DFT results

## Cd1 Hf2 O6 Sr1 (Fm-3m)
PBE0 results
theoretical direct gap Eg,dir: 1.940 eV

## N2 Ti1 Zr1 (P-6m2)
LDA results
average DOS within approximately ±0.2 eV of the Fermi level: 0.287 states/eV per atom

## hexagonal Ni2P, -1.2% uniaxial strain along [0001]
r²SCAN results
average DOS within approximately ±0.2 eV of the Fermi level: 0.558 states/eV per atom
uniaxial stress σ (positive in tension): -1.579 GPa

## Ge1 Hf1 O8 Ti2 (Pmm2)
rVV10 results
theoretical electronic band gap: 1.86 eV

## gamma-InSe (R3m)
rev-vdW-DF2 results
elastic constant C44: 9.62 GPa
ν_VRH: 0.270

## AlGeSiO6 (P2), +1.6% biaxial strain in the (001) plane
PET-OMAD-S (machine-learned potential) results
volume per atom: 16.1 A^3/atom

## Ba2BiTaO6 (R-3)
MACE-MPA-0+D3(BJ) (machine-learned potential) results
total-energy difference E − E_Amm2: -98.40 meV atom⁻¹

## In1 Mo4 Se8 (F-43m)
PBEsol results
formation enthalpy: -0.59 eV per atom

## Ac3 Ge1 (P6_3/mmc), on the lattice of Ac3Si
r²SCAN results
remark: doubtful
average DOS within approximately ±0.2 eV of the Fermi level: 0.922 states/eV per atom

## Cs3YBr6 (Fm-3m)
PBEsol results
electron effective mass: 0.39 m_e

## Ir1 La1 O6 Pb2 (R-3)
HSEsol results
theoretical electronic band gap: 0.00 eV

## AuGaGeSe4 (I-4)
PBE results
length of lattice vector a: 5.775 Å
unit cell dimension c: 10.87 Å
ρ_calc: 6.003 g/cc
mean NN distance: 2.461 Å
shortest Ga–neighbor distance in the first coordination shell: 2.470 Å
longest Ga–neighbour distance in the first coordination sphere: 2.470 Å